Computed values

crystal; case; method; remark; result
splitting of W(CH2)(CH3)5* into co-products W(CH3)5* and CH2* on the (110) face of tungsten; -; rev-vdW-DF2; -; ΔZPE‡ (forward) -0.05 eV
Si dangling bond backed by two O and one Si near the SiO2/Si(110) interface; 1.4 Å into the amorphous SiO2 from interface 1, total charge -1, reaction: Si-H → H in one of that atom's back bonds; r2SCAN; "one path at one site in one model; the bonds that change differ from those named; only H's modes are counted; the same calculation in HSE06 missed its lab check"; "vibrational zero-point term in the forward activation barrier for ¹H -0.079 eV; zero-point correction to the forward migration or reaction barrier for ²H -0.056 eV; change in reverse barrier height due to zero-point energy, H case -0.060 eV; ΔZPE of the reverse barrier with deuterium -0.042 eV; change in reaction energy due to zero-point energy, for hydrogen -0.019 eV; zero-point vibrational energy (ZPVE) correction to the energy of reaction, deuterium case -0.014 eV"
Ru(CO)5(ads) → Ru(CO)4(ads) + CO(ads) on H-covered Ru(0001), initial H coverage 10.1 atoms nm⁻²; in-plane cell area 1.59 nm²; rev-vdW-DF2; the search may have missed a lower arrangement of the layer; ΔZPE‡ (forward) -0.02 eV
germanium dangling bond with two Ge neighbors and one O neighbor, near the interface between Ge(001) and GeO2; 0.9 Å into the Ge from interface 1, total charge 0, reaction: Ge-F + H2O → Ge-OH + HF; r2SCAN; "one path at one site in one model; only H's modes are counted, with one too many at the saddle; not checked against measurements"; "vibrational zero-point term in the forward activation barrier for ¹H -0.081 eV; zero-point correction to the forward migration or reaction barrier for ²H -0.057 eV; change in reverse barrier height due to zero-point energy, H case -0.055 eV; ΔZPE of the reverse barrier with deuterium -0.039 eV; change in reaction energy due to zero-point energy, for hydrogen -0.025 eV; zero-point vibrational energy (ZPVE) correction to the energy of reaction, deuterium case -0.018 eV"